[DD-PBE0] H interstitial in amorphous In-Ti-O (In:Ti = 5:1), model 3 (155 atoms/cell) (remark: a learned potential made the glass; the activation energy is too high, to judge by measurements on In-Ga-Zn oxides): percolation barrier for migration, referenced to the deepest site, charge +1 = 1.35 eV
[HISS] H interstitial in amorphous In-Zn-O (In:Zn = 2:1), model 4 (168 atoms/cell) (remark: a learned potential made the glass; the activation energy is too high, to judge by measurements): percolation barrier for migration, referenced to the deepest site, charge +1 = 1.21 eV